Simulation summary

Crystal & Space group & System & Functional & Average surface stress (f$_{xx}$ + f$_{yy}$)/2 (positive in tension) [N/m] \\
\hline
(0 0 1) SmIrSb surface & Pnma, #62 & Sm termination above IrSb & r²SCAN & 1.5 \\
(1 0 3) Ag$_{2}$Zn surface & I4/mmm, #139 & Ag$_{2}$Zn termination above Ag$_{2}$Zn & r²SCAN & 1.7 \\
(1 0 0) V$_{4}$SiSe$_{4}$S$_{4}$ surface & F$\bar{4}$3m, #216 & 2 Se termination above 2 S & r²SCAN & 1.1 \\
beta-MoB & Cmcm & (010) surface, ending in Mo over B & r²SCAN & 2.3 \\
(1 1 2) CuAu-I ordered InGaAs$_{2}$ surface & P$\bar{4}$m2, #115 & As termination above InGa & r²SCAN+rVV10 & 0.6 \\
(1 1 0) Y$_{7}$In$_{3}$N$_{2}$ surface & Cmmm, #65 & half a layer of Y termination above YN, Y and In & r²SCAN & 1.7 \\
(0 1 0) Ga$_{2}$Ti$_{7}$O$_{6}$ surface & C2/m, #12 & Ga$_{2}$Ti$_{7}$O$_{6}$ termination above Ga$_{2}$Ti$_{7}$O$_{6}$ & r²SCAN & 1.2 \\
(1 0 0) CuAgGa$_{4}$ surface & P4/mmm, #123 & half a layer of CuGa$_{2}$ termination above AgGa$_{2}$ & r²SCAN & 0.3 \\
(1 1 0) CaCu$_{4}$In surface & F$\bar{4}$3m, #216 & half a layer of Cu termination above CaCu$_{2}$In & r²SCAN & 0.7 \\
(1 0 1) Sc$_{2}$MgZr surface & P4/mmm, #123 & half a layer of Zr termination above Sc & r²SCAN & 1.4 \\
(1 0 0) LiEuSb surface & Pnma, #62 & half a layer of Eu termination above Li, Sb, Sb, Li, 2 Eu and Li & r²SCAN+rVV10 & 0.3 \\
(1 1 3) LaIrSiP surface & P4/nmm, #129 & P (out of LaP) termination above La (out of LaP) and Si & r²SCAN & 0.0 \\
(1 0 0) La$_{4}$Os$_{6}$O$_{19}$ surface & I23, #197 & 2 O termination above O & r²SCAN & -0.5 \\
(1 0 0) YbPo surface & Fm$\bar{3}$m, #225 & YbPo termination above YbPo & r²SCAN+rVV10 & 0.6 \\
(0 1 0) double perovskite Sr$_{2}$InIrO$_{6}$ surface & - & O termination above O & r²SCAN & 0.1 \\
(1 1 0) YbAu$_{4}$ surface & I4/m, #87 & Au termination above Au and Yb & r²SCAN & 0.9 \\